Calculations on HfTa2Si6 (C222) with r2SCAN meta-GGA yield a volume of 14.9 Å³ per atom. Calculations on the (010) surface of Ge₂SiN₄ (P2₁/m) (d_slab = 4.5 Å) with DFT (PBEsol) yield an ionization energy of 6.03 eV. Calculations on a neutral Ag vacancy (next to 9 Ag and 3 In) in Ag3In (P-3m1) (36-atom cell, Ag-rich) with PET-OMat-S (machine-learned potential) yield an energy of formation of 0.65 eV. With r2SCAN meta-GGA, we obtain for neutral O at an interstitial site (Oᵢ) in perovskite MgKF₃ (supercell size: 40 atoms, reference: pure elements) (remark: doubtful: it includes the strain energy of another functional's geometry) an energy of formation of 3.64 eV. With rev-vdW-DF2, we obtain for a sheet of NbCrS₂Se₂ (P2/m) (1-layer) a mean nearest-neighbor separation of 2.428 Å, a distance between the outermost atomic planes of 3.361 Å, a unit-cell parameter a of 3.381 Å and a b-axis length of 5.759 Å. With SevenNet-l3i5 (machine-learned potential), we obtain for Ni₂PAsS₂ (P2₁) a volume of 14.7 Å³ per atom. With PBE+D3(BJ), we obtain for a neutral Ca vacancy (V_Ca) in C15 Al₂Ca (Fd3̄m) (24 atoms per supercell) an electronic density of states near the Fermi level (within about 0.4 eV) of 0.537 states/eV per atom. Calculations on K3AgCrSeO8 (P3m1) with DFT (PBE) (remark: doubtful) yield an average electron effective mass of 5.51 m_e. Calculations on a neutral Ag self-interstitial (Agᵢ) in Ag₃Ca₃As₂P (P31m) (27 atoms per supercell) with DFT (PBEsol) yield a max. displacement of host atoms of 1.071 Å. With r2SCAN+D3(BJ), we obtain for TeSe (P2) a unit-cell parameter a of 5.482 Å, a b-axis length of 4.370 Å, a lattice parameter c of 7.757 Å and a β angle of the conventional unit cell of 90.90 deg. With optB88-vdW, we obtain for the (112̄0) surface of ZnSiN₂ (P3m1) (d_slab = 6.1 Å) a surface energy σ of 1.23 J/m². Calculations on CeAsS (P4/nmm) with DFT (PBE) yield a volume of 21.9 Å³ per atom.